Calculated properties

SiAsS3 in C2/m by HSE06 hybrid DFT → computed smallest direct gap 2.438 eV, median energy of the optical transitions 4.987 eV
C6H10O3 in P32, at 8 GPa by SCAN+rVV10 → computed smallest direct gap 4.710 eV
PbHfS3 in R3c, -1.6% equibiaxial strain in (0001) by r2SCAN meta-GGA → computed smallest direct gap 1.571 eV
Sb7O5F11 in C2 by HSE06 hybrid DFT → computed smallest direct gap 4.837 eV